Computed values

PtCl adsorbed on Si-terminated PtSi(011) (axes b < a < c) by rev-vdW-DF2 -> shortest bond from adsorbate Pt to surface Si 2.30 Å, shortest bond from adsorbate Pt to surface Pt 2.85 Å, Pt-Cl bond length within the adsorbate 2.24 Å
silanol-terminated SiO2(101) in the α-cristobalite structure, αOH = 4.9 OH/nm² (single silanols only), reaction O-Zr(NMe2)3* → O-ZrH(NMe2)2* + MeN=CH2 (β-hydride elimination; following O-H* + Zr(NMe2)4 → O-Zr(NMe2)3* + HNMe2; the grafted Zr is bonded to one O and one OH of the surface), 1.63 nm² surface cell by rev-vdW-DF2//r2SCAN+rVV10 (remark: not checked against measurements) -> activation barrier 1.60 eV, reverse barrier (from the adsorbed products) 0.27 eV, overall barrier (largest rise from any state to a later one, desorption included) 2.27 eV
pristine Mo(110), reaction [O]* + Mo(CO)6 → [O]Mo(CO)5* + CO at a full inhibitor layer of pivalic acid (bound by tBuCOOH → C5H9O* + O* + ½ H2; 2.6 per nm²), 1.54 nm² supercell by r2SCAN+rVV10 (remark: not checked against measurements) -> reaction energy (from the separated reactants to the adsorbed products) 0.50 eV, reaction energy (from the separated reactants to the separated products) 2.01 eV
the gas-phase dissociative electron attachment e⁻ + Hdmap → CH2NMe2⁻ + CH3CHOH, parent molecule: 1-dimethylamino-2-propanol by B2GP-PLYP-D3(BJ)//ωB97X-D3(BJ) (remark: not checked against measurements) -> thermochemical threshold energy at 0 K 3.63 eV
substitutional Sn on the Se site in freestanding 1T-SnSe2 monolayer by dielectric-dependent range-separated hybrid r2SCAN (remark: such values missed their lab check) -> transition level above valence band (+1/0) 1.25 eV, transition level below conduction band (+1/0) 1.12 eV, transition level relative to the vacuum level (+1/0) -5.80 eV, transition level above valence band (0/-1) 2.17 eV, transition level below conduction band (0/-1) 0.19 eV, transition level relative to the vacuum level (0/-1) -4.88 eV
the gas-phase dissociative electron attachment e⁻ + GeH2(NH2)2 → GeH2(NH2) + NH2⁻ by B2GP-PLYP-D3(BJ)//ωB97X-D3(BJ) (remark: not checked against measurements) -> thermochemical threshold energy at 0 K 2.94 eV
an isolated pair of neutral Li and Ga atoms, lowest electronic state found, classical scattering by the repulsive part of the potential, by centre-of-mass energy by scalar-relativistic ωB97M-V (remark: not checked against measurements) -> momentum-transfer cross section (at 100 eV) 1.63 Å², momentum-transfer cross section (at 300 eV) 0.824 Å², momentum-transfer cross section (at 1000 eV) 0.325 Å², momentum-transfer cross section (at 3000 eV) 0.124 Å²
pristine Rh(111), MoCl5 adsorbed, 0.99 nm² supercell by transition-state theory on r2SCAN+rVV10 (remark: r2SCAN+rVV10's magnetism here may be an artefact) -> Arrhenius activation energy of molecular desorption (250 °C) 4.99 eV, log10 of the prefactor of molecular desorption in s⁻¹ (250 °C) 18.3, log10 of the rate constant of molecular desorption in s⁻¹ (150 °C) -41.2, log10 of the rate constant of molecular desorption in s⁻¹ (250 °C) -29.8, log10 of the rate constant of molecular desorption in s⁻¹ (350 °C) -22.1, log10 of the rate constant of molecular desorption in s⁻¹ (450 °C) -16.6
third transition state in the aqueous cleavage of the Si-O bond of Si(OSiH3)(OH)2-OSiH3 (a cluster model of SiO2) by water (helped by HF), 3 further explicit waters, etchant at 1 mol/L, associative path; at this point: Si-O breaks by B3LYP-D4/C-PCM -> Si-O distance (bond to the leaving group) 2.276 Å, magnitude of the imaginary frequency 142 cm-1
Ti vacancy in amorphous Ru50Ti50, arithmetic mean over sites by PBEsol on r2SCAN geometries (remark: not checked against measurements; a learned potential made the glass; only 1 site gave a value; sites were chosen for an easy hop of the host's atom) -> formation energy (against bulk Ti) 2.26 eV
SnF(OH)2 + F⁺ + 2e⁻ channel in the electron ionization of gas-phase SnF2(OH)2 by CCSD(T)//ωB97X-D3(BJ) (remark: not checked against measurements) -> thermochemical threshold energy at 0 K 22.17 eV
hydroxylated wurtzite ZnO(0001), with 5.6 bridging OH per nm², F atom (in F5W; bonded to W; one of 4 alike) of the adsorbed product of the step O-H* + WF6 → O-WF5* + HF, coverage 0.92 per nm² by r2SCAN on r2SCAN+rVV10 geometries (remark: the slab has an unscreened polarization field; the product may have lower forms) -> Bader charge of F (ground state) -0.64 e, range of the initial-state F 1s shifts over the like atoms (highest less lowest) 0.26 eV
Si–O bond cleavage in Si(OH)F2-OSiH3 (a cluster model of SiO2) by H2F3⁻ in aqueous solution, 1 M etchant, 3 more waters treated explicitly, associative channel by LC-ωPBE-D3(BJ)/SMD//B3LYP-D4 (remark: this method missed its lab check) -> Gibbs energy barrier at 25 °C (largest rise from the reactants or any minimum reached first) 32.1 kJ/mol, log10 of the Eyring rate per bond in s⁻¹ (25 °C, 1 mol/L of etchant) 7.2
AlN(0001), with NH2 on three in four of the top Al atoms and NH3 on the rest, reaction N-H* + Hf(NEtMe)4 → N-Hf(NEtMe)3* + HNEtMe (Hf(NEtMe)4 = tetrakis(ethylmethylamido)hafnium), 1.00 nm² cell by ωB97M-V//r2SCAN+rVV10 (remark: not checked against measurements; the polar slab has an unscreened field) -> reaction energy (from the separated reactants to the adsorbed products) -0.36 eV, reaction energy (from the separated reactants to the separated products) 0.12 eV, reaction energy (from the separated reactants to the separated products, with the surface annealed) -1.70 eV, desorption energy of the gaseous product 0.48 eV
amorphous InGaZnO4 with 6.9 OH groups/nm², O atom (bonded to H and C, and to Ga of the surface; donating an H bond to O) of intact adsorbed MeOH, adsorbed at an areal density of 0.86/nm² by r2SCAN on r2SCAN+rVV10 geometries (remark: one small patch, and a learned potential made the glass; the surface is metastable, as it has a lower form; at best metastable, as a reacted form is lower) -> Bader charge of O (ground state) -1.27 e, Bader charge of O (with the core hole, counting its charge) -0.95 e, adsorbate's gain of Bader electrons with the core hole (which overstates the charge transfer) 0.19
decomposition of chemisorbed or physisorbed Al(CH2CHCH2)I2 to surface-bound Al(CH2CHCH2)I and I on Al/Ir-terminated IrAl(110) by harmonic transition-state theory on RPBE//rev-vdW-DF2 -> log10 of the forward rate constant in s⁻¹ (200 °C) 9.4, log10 of the forward rate constant in s⁻¹ (300 °C) 9.9, log10 of the forward rate constant in s⁻¹ (400 °C) 10.2, log10 of the backward rate constant in s⁻¹ (300 °C, per site at unit coverages) 7.9, log10 of the reaction probability per collision from the gas (300 °C) 0.0
bare RuAl (110) substrate, surface Ru atom (bonded to 6 Al and 4 Ru, and to C of the adsorbate; 0.1 Å above the adsorbate-free surface's top heavy atom; one of 2 alike) beside reacted Co(CO)3(NO) (split into C2CoNO3 (on Al and Ru) and CO (on Ru)), adsorbed at an areal density of 1.00/nm² by PBEsol ΔSCF on r2SCAN+rVV10 geometries (remark: its lab check passed, but had no case like this; its calibration, in a metal, may not carry over; other products may be lower) -> core-level Ru 3d5/2 binding energy (from the Fermi level, calibrated to one measured line) 279.04 eV
vacancy of Mo in free-standing monolayer MoS2 (2H) under 2% biaxial compression by r2SCAN+rVV10 -> most stable charge with Fermi level in mid gap 0.00 e
a free-standing (-101) film of 8 cation layers cut from monoclinic (P21/c) Hf0.5Zr0.5O2, Hf and Zr in alternate planes, 1×2 cell, bare by r2SCAN+rVV10 (remark: not checked against measurements) -> spacing between cation layers 1 and 2 (counted from the surface, mean of both faces) 1.732 Å, spacing between cation layers 2 and 3 (counted from the surface, mean of both faces) 1.860 Å, spacing between cation layers 3 and 4 (counted from the surface, mean of both faces) 2.009 Å, spacing between cation layers 4 and 5 (counted from the surface, mean of both faces) 1.902 Å
wurtzite AlN doped with 25% Sc on the cation sites, (0001)-oriented film at -3% biaxial strain, single Al36Sc12N48 special quasirandom structure by GGA-PBEsol (remark: the same calculation in r2SCAN+rVV10 missed its lab check) -> optical permittivity perpendicular to c 5.18, optical permittivity along c 5.42
0.25 ML O(fcc)/Ir(111)-(2×2), C atom (bonded to 3 H and Si; C-Si 1.86 Å; one of 3 alike) of intact adsorbed SiMe4, adsorbed at an areal density of 0.98/nm² by r2SCAN ΔSCF on r2SCAN+rVV10 geometries (remark: not checked against measurements; the hole is probably overscreened in this small cell) -> core-level C 1s binding-energy shift (relative to C bonded to 3 H and Si in gaseous SiMe4, after adding the adsorbate-free surface's work function) -0.53 eV, final-state (screening) part of the C 1s shift (relative to C bonded to 3 H and Si in gaseous SiMe4, after adding the adsorbate-free surface's work function) -1.39 eV
Rh7B3 (No. 186), cell and coordinates from the r²SCAN meta-GGA by r²SCAN -> ballistic conductance per area (across the (0001) plane) 0.470 ×10¹⁵ S/m², ballistic conductance per area (across the (10-10) plane) 0.523 ×10¹⁵ S/m², ballistic conductance per area (across the (11-20) plane) 0.522 ×10¹⁵ S/m², ballistic conductance per area (across the (10-11) plane) 0.516 ×10¹⁵ S/m²
t-HfO2 (101) slab in vacuum (P42/nmc, 8 cation layers), orientation given in the axes of a 3.6 × 3.6 × 5.2 Å cell, both faces clean by one-shot HSE06 on r2SCAN+rVV10 orbitals and geometries (remark: not checked against measurements; the k-mesh can miss a band edge) -> electron affinity (from the bulk band edge, mean of both faces) 2.00 eV
polar dissociation of an isolated GaOBr molecule to GaBr⁺ and O⁻ by electron impact by ωB97M-V//ωB97X-D3(BJ) (remark: not checked against measurements; unsure, as CCSD(T) disagrees) -> thermochemical threshold energy at 0 K 11.07 eV